Computed values

hybrid DFT (HSE06) predicts that a carbon-for-fluorine substitution (C_F) in rhombohedral YOF has a shortest C–O separation, defect charge +5 of 1.28 Å, a displacement of C from the lattice site in charge state +5 of 1.26 Å, a shortest C–O separation, defect charge +3 of 1.31 Å, a displacement of C from the lattice site in charge state +3 of 0.45 Å, a shortest C–O separation, defect charge +1 of 1.36 Å and a displacement of C from the lattice site in charge state +1 of 0.64 Å.
DFT (r2SCAN) predicts that carbon in an interstitial position (Cᵢ) in beta-Ga₂O₃ has a shortest C–O separation, defect charge +4 of 1.25 Å, a shortest C–O separation, defect charge +2 of 1.26 Å and a shortest C–O separation, defect charge 0 of 1.26 Å.
DFT (r2SCAN) predicts that C on O's site in α-TeO2 in P41212 (remark: this charge state isn't settled) has a shortest C–O separation, defect charge +4 of 1.26 Å, a displacement of C from the lattice site in charge state +4 of 1.34 Å, a shortest C–O separation, defect charge +2 of 1.20 Å, a displacement of C from the lattice site in charge state +2 of 0.59 Å, a shortest C–Te separation, defect charge -2 of 2.05 Å and a displacement of C from the lattice site in charge state -2 of 0.39 Å.
DFT (r2SCAN) predicts that a carbon-for-zirconium substitution (C_Zr) in ordered Hf₀.₅Zr₀.₅O₂ in P1̄, No. 2 (an ordered alloy) (remark: this charge state isn't settled) has a shortest C–O separation, defect charge 0 of 1.28 Å, a displacement of C from the lattice site in charge state 0 of 1.30 Å, a shortest C–O separation, defect charge -1 of 1.37 Å and a displacement of C from the lattice site in charge state -1 of 1.03 Å.